* TiWTaC3 [P3m1], -0.5% biaxial strain in the (0001) plane: DFT (PBEsol) strain perpendicular to the (0001) plane 0.420 %
* InGaNAs [No. 156], +2.4% biaxial strain in the (0001) plane: DFT (PBEsol) strain perpendicular to the (0001) plane -1.933 %
* ScInGa₂O₆ [No. 146], -1.5% biaxial strain in the (0001) plane: DFT (LDA) strain perpendicular to the (0001) plane 1.476 %
* MoReSn₂S₈ [No. 156], -2% biaxial strain in the (0001) plane: PBE+D3(BJ) strain perpendicular to the (0001) plane 0.664 %
* MoVS4 [P-6m2], -3.6% biaxial strain in the (0001) plane: PBE+D3(BJ) strain perpendicular to the (0001) plane 1.417 %
* Sc4IrCuAl2 [R-3m], -1% biaxial strain in the (0001) plane: DFT (PBE) strain perpendicular to the (0001) plane 0.522 %
* GaAlAsSb [No. 156], +2% biaxial strain in the (0001) plane: DFT (PBEsol) strain perpendicular to the (0001) plane -0.871 %
* RuCoNiSi₆ [No. 156], -1.5% biaxial strain in the (0001) plane: DFT (PBE) strain perpendicular to the (0001) plane 1.832 %
* ordered Si₀.₅Ge₀.₄Sn₀.₁ [No. 160], +0.8% biaxial strain in the (0001) plane: DFT (PBE) strain perpendicular to the (0001) plane -0.305 %
* Au₃AgIn [No. 156], -1% biaxial strain in the (0001) plane: DFT (LDA) strain perpendicular to the (0001) plane 1.026 %
* PtCuAl₃ [No. 156], +2% biaxial strain in the (0001) plane: DFT (PBE) strain perpendicular to the (0001) plane -0.780 %
* wurtzite silicon carbide, -1% biaxial strain in the (0001) plane: DFT (PBEsol) strain perpendicular to the (0001) plane 0.211 %